Crystal & Symmetry & System & Functional & Lower wavelength bound of a waveguide's anomalous-dispersion regime [nm] \\
\hline
Be2Ga2SnO7 & Cmc21, No. 36 & - & MPB, on r2SCAN with the gap of HSE06 & 654 \\
BeTe & F-43m & gap: G0W0 & MPB, on r2SCAN with the gap of G0W0@r2SCAN & 564 \\